Calculated properties

Task: estimate the transition-state theory on HSE06-D3(BJ)//r²SCAN+rVV10 result for tetrakis(dimethylamido)hafnium adsorbed on a full inhibitor layer of butanal (bound by butanal + H* → C4H9O*; 3.0 per nm²) on hydroxylated m-ZrO2(-111) with 4.5 bridging OH/nm² (1.33 nm² periodic slab, gas held at 10 Pa) (remark: not checked against measurements; with estimated vibrations).
Answer: log10(θ) at adsorption-desorption equilibrium for the intact molecule, 250 °C, reactions ignored -7.9

Q: What does transition-state theory on r²SCAN+rVV10 give for HfCl4 adsorbed on a full inhibitor layer of ethanethiol (bound by EtSH → C2H5S* + ½ H2; 6.1 per nm²) on bare Cu(111) (1.48 nm² cell, gas at 10 Pa) (remark: not checked against measurements; with estimated vibrations)?
A: The log10(θ) at adsorption-desorption equilibrium for the intact molecule, 250 °C, reactions ignored is -10.4.

Task: estimate the transition-state theory on optB88-vdW//r²SCAN+rVV10 result for MoCl5 adsorbed on a full inhibitor layer of hexafluoroacetylacetone (enol) (bound by Hhfac → C5HO2F6* + ½ H2; 2.0 per nm²) on clean (110) surface of tungsten (1.48 nm² periodic slab, gas held at 10 Pa) (remark: not checked against measurements; with estimated vibrations).
Answer: log10(θ) at adsorption-desorption equilibrium for the intact molecule, 400 °C, reactions ignored 0.0

Task: estimate the transition-state theory on HSE06-D3(BJ)//r²SCAN+rVV10 result for tetrakis(dimethylamido)hafnium adsorbed on a full inhibitor layer of butylphosphonic acid (bound by BuPO3H2 + OH* → PC4H10O3* + H2O; 3.3 per nm²) on a-HfO2 slab with 6.7 surface OH per nm² (1.19 nm² periodic slab, gas held at 10 Pa) (remark: not checked against measurements; one patch of a glass that a learned potential made; with estimated vibrations).
Answer: log10(θ) at adsorption-desorption equilibrium for the intact molecule, 250 °C, reactions ignored -8.4